First-principles data

crystal & symmetry & system & functional & remark & surface energy [J m-2] \\
\hline
Si2N2O & Cmc21 & (010) surface, 8.3 Å film & DFT (LDA) & doubtful: it includes the strain energy of another functional's geometry & 2.44 \\
Al1 C1 Ta1 Ti1(112̄0) & No. 186 & 6.1 Å slab & DFT-PBE & - & 2.67 \\
Ag1 Al1(112̄0) & No. 187 & 7.3 Å slab & SevenNet-l3i5 (machine-learned potential) & - & 0.92 \\
L12 Pt₃Cd(1 1 1) & - & 11.5 Å slab & vdW-DF-C09 & doubtful: it includes the strain energy of another functional's geometry & 1.89 \\
CaGa2 & P63/mmc & (11-20) surface, 4.5 Å film & DFT-r2SCAN & doubtful: it includes the strain energy of another functional's geometry & 1.06 \\
PtCu2 & P21/m & (100) surface, 8.9 Å film & DFT-r2SCAN & - & 1.89 \\
rhombohedral Sb(0001) & No. 166 & 7.4 Å slab & PBE+D4 & doubtful: it includes the strain energy of another functional's geometry & 0.39 \\
Au1 Zr2(0 0 1) & No. 139 & 17.1 Å slab & SevenNet-l3i5 (machine-learned potential) & - & 1.67 \\